First-principles data

CoNiSn4 intermetallic (P4/mmm)
functional: RPBE
volume: 21 Å³ per atom